DFT results

Formula & Symmetry & Case & Method & Remark & Electron affinity (EA) [eV] & measured \\
\hline
AgAlMg2Se4 (100) & I-42m, #121 & slab thickness = 8.9 Å & PBEsol & - & 4.66 & - \\
Br2Cl4Rb2Ti (100) & I4/mmm, #139 & slab thickness = 10.7 Å & PBEsol & - & 4.84 & - \\
bismuth telluride & R3m, #160 & 2D form, number of layers: 1 & HISS & - & 4.38 & Bi2Te3 (R-3m): electron affinity = 5.2 eV \\
LaVO3 & Pnma & (100) surface, 8.2 Å film & r2SCAN & not the ground state & 3.10 & - \\
LiFeAl2O6 & C2/m & (010) surface, 8.4 Å film & r2SCAN+rVV10 & not the ground state & 5.44 & - \\
BiSbSeTe2 & R3m, #160 & 2D form, number of layers: 1 & PBEsol+D3(BJ) & doubtful & 5.00 & - \\
europium orthovanadate (001) & I4_1/a, #88 & slab thickness = 5.7 Å & r2SCAN & - & 6.93 & - \\
Bi3S6Sc (010) & P2_1/m, #11 & slab thickness = 7.7 Å & r2SCAN & - & 4.15 & - \\
Cl2CuLi4N (100) & Immm, #71 & slab thickness = 3.6 Å & r2SCAN & - & 2.61 & - \\
potassium azide (11-20) & R-3m, #166 & slab thickness = 10.3 Å & PBEsol+D3(BJ) & - & 0.96 & - \\
GeOSe2Sr (100) & P2_12_12_1, #19 & slab thickness = 9.3 Å & HISS & - & 3.13 & - \\
As2HfMg (10-10) & R-3m, #166 & slab thickness = 5.5 Å & HSE06 & doubtful: the k-mesh, or the interpolation on it, may be too coarse & 3.79 & - \\
MgCu2GeSe4 & I-42m & (100) surface, 14.3 Å film & LDA & - & 5.33 & - \\
ordered HfS1.6Se0.4 & C2/m, #12 & 2D form, 2-layer & LDA & - & 5.39 & - \\
Ca2I6Mn & - & S_I defect in a sheet, 1 in every 24 substituted & vdW-DF-C09 & doubtful & 5.47 & - \\
high-pressure uranium trioxide (100) & - & slab thickness = 13.0 Å & PBEsol & - & 5.26 & - \\
Pb5S3Se2 & C2/m & (110) surface, 8.0 Å film & LDA & - & 3.96 & - \\
CaZnOS & P63mc & (11-20) surface, 7.5 Å film & HSEsol & - & 2.04 & - \\
Li2MgO4Ti (100) & I-4m2, #119 & slab thickness = 8.1 Å & PBEsol & - & 2.66 & - \\
CrFrSe2 & - & (11-20)-oriented slab, thickness t ≈ 8 Å (ordered-cell indices) & r2SCAN & - & 2.76 & - \\
S3Se2Sn3Te & Cm, #8 & 2D form, number of layers: 1 & r2SCAN+rVV10 & doubtful & 5.50 & - \\
SrCaGe & P4/nmm & (100) surface, 17.1 Å film & LAK & - & 2.58 & - \\
magnesium metagermanate & - & (110)-oriented slab, thickness: approx. 8 Å & PBEsol+D3 & - & 4.44 & - \\
NaErCl4 & P2/c & (001) surface, 6.8 Å film & PBEsol & - & 6.87 & - \\
NbSe2Cl2 & P-1 & sheet, 2 layers & BEEF-vdW & - & 4.32 & - \\
CFLaN2 (100) & Cmcm, #63 & slab thickness = 3.8 Å & r2SCAN & - & 2.74 & - \\
ScSeS & P-1 & (100) surface, 7.4 Å film & PBEsol & - & 4.19 & - \\
Cl4GaOTa & C2, #5 & 2D form, 2-layer & PBEsol & - & 5.14 & - \\
At6Rb2Te (101) & I4/m, #87 & slab thickness = 6.7 Å & MS1 & - & 4.02 & - \\
CdHg3S2Te2 (11-20) & R3m, #160 & slab thickness = 4.4 Å & HISS & - & 3.66 & - \\
NiAs-type barium oxide (11-20) & P6_3/mmc, #194 & slab thickness = 7.5 Å & SCAN+rVV10 & - & 0.66 & BaO (Fm-3m): electron affinity = 1 eV (single crystal, approximate value, optical) \\
InN3Sc2 (010) & C2/c, #15 & slab thickness = 9.6 Å & r2SCAN+rVV10 & - & 3.63 & - \\